## N2H4 adsorbed on a bare Cu2O(111) slab, coverage 0.81 per nm², intact
r²SCAN+rVV10 results
net Bader charge on the adsorbate: 0.16 e
vacuum level shift on adsorption: -0.37 eV

## α-cristobalite SiO2 (101) with silanol number α_OH = 4.9 nm⁻² (single silanols), C atom (in C8H23HfN4; bonded to 2 H, N and C; one of 2 alike) of the adsorbed product of the step O-Hf(NEtMe)3* + Me2NNH2 → O-Hf(NEtMe)2(NHNMe2)* + HNEtMe (earlier: Hf(NEtMe)4 binds at O-H and loses NEtMe as HNEtMe), coverage 0.61 per nm²
PBEsol ΔSCF on r²SCAN+rVV10 geometries results
remark: its lab check passed, but had no case like this; the product may have lower forms
core-level C 1s binding energy (from the vacuum level of the adsorbate-free surface, calibrated to one measured line): 290.51 eV

## gaseous Sn(tBu)(NMe2), name: (tert-butyl)(dimethylamido)tin
ωB97M-V without VV10//ωB97X-D3(BJ) results
remark: not checked against measurements
mean static electronic polarizability: 20.2 Å³

## gaseous TiI4⁻, doublet, anion of: titanium tetraiodide
ωB97X-D3(BJ) results
Hirshfeld charge on the Ti atom: 0.11 e
Hirshfeld charge on each I atom: -0.28 e
Hirshfeld spin population on the Ti atom: 0.92
Hirshfeld spin population on each I atom: 0.02

## layered hexagonal (held flat) GaN with Mg on 8.33% of the cation sites and Ti on 8.33% of the cation sites, stress-free, one quasi-random Ga40Mg4Ti4N48 cell
r²SCAN+rVV10 results
remark: the same calculation in HSE06 missed its lab check
theoretical band gap (counting any defect levels): 1.8 eV

## perovskite (CaTiO3)_8 containing 1 Ti-site Ga and 1 O-site F, lowest arrangement found, stress-free, space group P1, pseudocubic axes a ≤ b ≤ c
PBEsol on r²SCAN+rVV10 geometries results
remark: not checked against measurements
mean Born effective charge of Ca along a: 2.40 e
mean Born effective charge of Ca along b: 2.43 e
mean Born effective charge of Ca along c: 2.50 e
mean Born effective charge of Ti along a: 6.69 e
mean Born effective charge of Ti along b: 6.68 e
mean Born effective charge of Ti along c: 6.42 e

## Be–B pair (neutral atoms, isolated), lowest electronic state found, spin-unrestricted
scalar-relativistic r²SCAN results
net number of unpaired spins (0.25 Å apart): 1
net number of unpaired spins (0.3 Å apart): 1
net number of unpaired spins (0.35 Å apart): 1
net number of unpaired spins (0.4 Å apart): 1
net number of unpaired spins (0.45 Å apart): 1
net number of unpaired spins (0.5 Å apart): 1

## CoCl2 adsorbed on Co/Si-terminated CoSi(100)
rev-vdW-DF2 results
zero-point energy change on adsorption: 0.04 eV
net Bader charge on the adsorbate: -0.94 e
work function change on adsorption (one adsorbate per 1.17 nm²): 0.44 eV
highest harmonic wavenumber of the adsorbate: 316 cm-1

## CH3F adsorbed on the Si-terminated CoSi2(111) surface
r²SCAN+rVV10//rev-vdW-DF2 results
remark: the same calculation in rev-vdW-DF2 missed its lab check on binding energies
harmonic free energy of adsorption at 10 Pa (200 °C): 0.76 eV
harmonic free energy of adsorption at 10 Pa (300 °C): 0.94 eV
harmonic free energy of adsorption at 10 Pa (400 °C): 1.12 eV

## Al(111) surface carrying 3.6 adsorbed chlorine atoms per nm², with no termination before adsorption, removal of one surface atom as AlCl3(g), 0.83 nm² cell
rev-vdW-DF2//r²SCAN+rVV10 results
remark: not checked against measurements; a rebuilt layer, which a real surface needn't reach; an upper bound
removal energy (at the easiest site found, with any ligands taken from the surface): 1.20 eV

## polar orthorhombic (Pca21) Hf0.5Zr0.5O2 with Gd on 6.25% of the cation sites and compensating vacancies on 1.56% of the O sites, (111) film at -2% biaxial strain, one quasi-random Hf15Zr15Gd2O63 cell
HSE06 on r²SCAN+rVV10 geometries results
remark: not checked against measurements; 4f levels left out
theoretical band gap (counting any defect levels): 4.8 eV

## gaseous NbBr⁻, sextet, anion of: niobium monobromide
r²SCAN-D4//ωB97X-D3(BJ) results
remark: a ground state's spin is unsure
electronic energy of the quartet relative to the sextet: 0.44 eV

## substitutional F at the O site in a-InGaZnO with In:Ga:Zn = 3:1:2, mean over sites, Fermi level at the conduction band minimum, against ½F2 and ½O2
DD-PBE0 results
remark: a learned potential made the glass; not checked against measurements; some sites trap no further electrons
formation energy (charge +1): -0.68 eV

## gaseous FeI2(CO), name: carbonyldiiodoiron
binary-encounter-Bethe (BEB) theory on Hartree-Fock orbitals with an ωB97M-V threshold results
remark: not checked against measurements; its ionization threshold is unsure; Hartree-Fock's electronic state may differ from DFT's
peak total electron-impact ionization cross section: 15.7 Å²
electron energy at the peak of the ionization cross section: 60 eV

## amorphous InGaZnO4 (cooled at 270 K/ps), O atom (bonded to 2 Ga and 1 Zn; 3.60 Å from the defect) at interstitial H (charge -1; as a hydroxyl; nearest metals Ga at 2.5 Å, Ga at 2.6 Å, Zn at 2.6 Å, Ga at 2.8 Å and Zn at 2.9 Å)
r2SCAN results
remark: such values missed their lab check; a learned potential made the glass; it may ionize in a larger cell; metals trap two of the electrons, and in HSE06 such forms are almost never as stable as charge +1; the sign means little, as η is near 1
quadrupole coupling C_Q of ¹⁷O: 3.84 MHz
field-gradient asymmetry η: 0.95

## otherwise clean GaAs(110), reaction PH3(g) + CH3* → PH2* + CH4(g) (exchange with a surface group; the molecule's H atom bonds to the surface group's C atom, and the rest of the molecule stays on the surface) at a surface Ga atom, a neighbouring As bears H, 1.35 nm² cell
rev-vdW-DF2//r²SCAN+rVV10 results
remark: not checked against measurements
activation barrier (from the adsorbed state): 1.15 eV
transition-state energy (relative to the separated reactants): 0.43 eV
reverse barrier (from the adsorbed products): 1.31 eV

## Ru(0001) surface with a monolayer of hydrogen adsorbed at fcc hollow sites, surface Ru atom (bonded to 3 H and 9 Ru, and to Si of the adsorbate; 0.3 Å above the adsorbate-free surface's top heavy atom) beside reacted SiI4 (split into I3Si (on Ru) and I (on Ru)), coverage 0.99 per nm²
r²SCAN ΔSCF on r²SCAN+rVV10 geometries results
remark: its lab check passed, but had no case like this; other products may be lower
core-level Ru 3d5/2 binding energy (from the Fermi level, calibrated to one measured line): 279.90 eV
core-level Ru 3d5/2 binding-energy shift (relative to the substrate's own line): -0.10 eV
initial-state part of the Ru 3d5/2 shift (relative to the substrate's own line): -0.21 eV
final-state (screening) part of the Ru 3d5/2 shift (relative to the substrate's own line): 0.11 eV

## bare Si(100) in the p(2×2) buckled-dimer reconstruction, C atom (bonded to 2 O and C, and to Si of the surface) of intact adsorbed acetic acid, coverage 0.85 per nm²
r²SCAN ΔSCF on r²SCAN+rVV10 geometries results
remark: not checked against measurements
core-level C 1s binding-energy shift (relative to C bonded to 2 O and C in gaseous AcOH): -3.57 eV
initial-state part of the C 1s shift (relative to C bonded to 2 O and C in gaseous AcOH): -0.04 eV
final-state (screening) part of the C 1s shift (relative to C bonded to 2 O and C in gaseous AcOH): -3.53 eV

## Au_ad on free-standing ML 2H-WTe2
r²SCAN+rVV10 results
remark: a further charge may be stable
most stable charge with Fermi level in mid gap: 0.00 e

## C (Fd-3m), Mo on C's site, charge -1, 1 unpaired electron, no free-carrier scattering, 1e20 defects/cm³
HSE06 (partly with r²SCAN force constants) + T-matrix and Boltzmann transport results
remark: the same calculation in r2SCAN missed its lab check on dopants that give free carriers; leaves out scattering by the defect's spin or reorientation; rough, as its electronic state depends on the k-points; the force constants are rough
lattice thermal conductivity at 300 K (free paths limited by boundaries to 20 nm): 62.1 W/(m K)
lattice thermal conductivity at 300 K (free paths limited by boundaries to 100 nm): 164 W/(m K)
lattice thermal conductivity at 300 K (free paths limited by boundaries to 1000 nm): 301 W/(m K)

## gas-phase reaction AlMe2(iPr) → AlHMe2 + propene
r²SCAN-D4//PBE0-D3(BJ) results
remark: the same calculation in ωB97M-V missed its lab check
activation enthalpy at 298 K (one step): 104.8 kJ/mol

## diamond-cubic Ge (Fd-3m), W on Ge's site, neutral, 2 unpaired electrons, 1e20 defects/cm³
r²SCAN + T-matrix and Boltzmann transport results
remark: this method missed its lab check; leaves out scattering by the defect's spin or reorientation
mean phonon-defect scattering rate from the force-constant change alone (0.5 THz): 0.031 ns⁻¹
mean phonon-defect scattering rate from the force-constant change alone (1 THz): 0.58 ns⁻¹
mean phonon-defect scattering rate from the force-constant change alone (1.5 THz): 4.4 ns⁻¹
mean phonon-defect scattering rate from the force-constant change alone (2 THz): 50 ns⁻¹
mean phonon-defect scattering rate from the force-constant change alone (3 THz): 42 ns⁻¹
mean phonon-defect scattering rate from the force-constant change alone (4 THz): 8.2 ns⁻¹

## the gas-phase reaction SnF4 + H2S → SnF3(SH) + HF
ωB97M-V//PBE0-D3(BJ) results
remark: not checked against measurements
reaction enthalpy at 298 K: -26.6 kJ/mol
Gibbs energy of reaction at 298 K and 1 bar: -32 kJ/mol
Gibbs energy of reaction at 500 K and 1 bar: -34 kJ/mol
Gibbs energy of reaction at 700 K and 1 bar: -37 kJ/mol

## β-Ga2O3 (C2/m, monoclinic), oxygen self-interstitial adjacent to aluminum replacing gallium, charge -1, spin 1/2, on the Ga site with 6 O at a mean 2.00 Å, about C1 symmetry, nucleus: O with 2 Ga at 1.99 to 2.00 Å and 2 O at 2.12 to 2.13 Å, part of the defect and with the most spin
HSE06 results
remark: this charge is never the stable one
principal ¹⁷O hyperfine value (smallest in size): 71.9 MHz
principal ¹⁷O hyperfine value (middle in size): 72.8 MHz
principal ¹⁷O hyperfine value (largest in size): -276 MHz
core-polarization part of the isotropic ¹⁷O hyperfine coupling: 101 MHz

## third transition state in the aqueous cleavage of the Si-N bond of Si(NH2)2(OH)-NHSiH3 (a cluster model of silicon nitride) by HF with H3PO4, 3 further explicit waters, etchant at 1 mol/L, its parts already together, associative path; at this point: 2 H transfers
B3LYP-D4/C-PCM results
Si-N distance (bond to the leaving group): 1.822 Å
magnitude of the imaginary frequency: 541 cm-1

## gaseous CoCp⁺, quartet, cation of: (cyclopentadienyl)cobalt
ωB97X-D3(BJ) results
shortest Co-C distance (center to ligand): 2.117 Å
longest Co-C distance (center to ligand): 2.186 Å

## CH2 adsorbed on Co(0001)
rev-vdW-DF2 results
remark: this method missed its lab check
formation energy (against CH4(g) and H2(g)): 0.84 eV

## a-HfO2 slab with 6.7 surface OH per nm², H2O adsorbed on a full inhibitor layer of butylphosphonic acid (bound by BuPO3H2 + OH* → PC4H10O3* + H2O; 3.3 per nm²), 1.19 nm² cell, gas at 10 Pa
transition-state theory on ωB97M-V//r²SCAN+rVV10 results
remark: r2SCAN+rVV10 missed its lab check on layers' densities and losses; includes a rearrangement of the surface; one patch of a glass that a learned potential made
log10 of the equilibrium fractional coverage by the intact molecule, ignoring reactions (250 °C): -5.2

## cubic Pd (Fm-3m, cubic), carbon at an interstitial site, most stable site, C next to 6 Pd, C taken from diamond
r²SCAN+rVV10 on rescaled r²SCAN geometries results
remark: the same calculation in r2SCAN missed its lab check on heats of solution; run without spin, though r2SCAN would give the crystal moments
solution energy (without zero-point energy): 0.42 eV

## gaseous GeCl2(OH), name: dichloro(hydroxo)germanium
ωB97M-V//ωB97X-D3(BJ) results
remark: not checked against measurements
vertical ionization energy: 9.45 eV
adiabatic ionization energy: 8.24 eV
vertical electron affinity: 2.48 eV
adiabatic electron affinity: 3.57 eV
anion vertical detachment energy: 4.39 eV

## O–Sb pair (neutral atoms, isolated), lowest electronic state found, head-on collision, by centre-of-mass energy
scalar-relativistic MP2 results
remark: not checked against measurements
distance of closest approach (at 1000 eV): 0.4705 Å
distance of closest approach (at 3000 eV): 0.3035 Å

## bare anatase TiO2(101), reaction Ti* + CH3OH(g) → Ti(OCH3)* + H* (on O) at a top Ti atom (originally bonded to 5 O), 1.55 nm² cell
r²SCAN+rVV10 results
remark: not checked against measurements
reaction energy of the ligand's uptake: -0.97 eV